First-principles data

Within r2SCAN+U, the (001) surface of Mn2O(PO4) (C2/c) is found to have an adsorption energy of H<sub>2</sub>O at a cation site of -1.19 eV, an adsorption energy of CO at a cation site of -0.59 eV and a CO adsorption energy minus H<sub>2</sub>O adsorption energy on a metal/metalloid cation of 0.60 eV.

Within r2SCAN, alpha-magnesium pyrovanadate (0 1 0) is found to have an adsorption energy of H<sub>2</sub>O at a cation site of -1.10 eV, an adsorption energy of NH<sub>3</sub> at a cation site of -1.18 eV and a H<sub>2</sub>O adsorption energy minus NH<sub>3</sub> adsorption energy on a metal/metalloid cation of 0.08 eV.

Within r2SCAN+U, the (111) surface of ScVO3 (Ibca) (on: cation) (remark: with the H2O split) is found to have an adsorption energy of H<sub>2</sub>O at a cation site of -1.84 eV and a H<sub>2</sub>O adsorption energy minus NH<sub>3</sub> adsorption energy on a metal/metalloid cation of -0.85 eV.

The (0 0 1) face of HfGeO<sub>4</sub> (hafnium germanate) (I4<sub>1</sub>/a) was studied in r2SCAN, where its adsorption energy of H<sub>2</sub>O at a cation site equals -1.02 eV, its adsorption energy of NH<sub>3</sub> at a cation site equals -1.08 eV and its H<sub>2</sub>O adsorption energy minus NH<sub>3</sub> adsorption energy on a metal/metalloid cation equals 0.06 eV.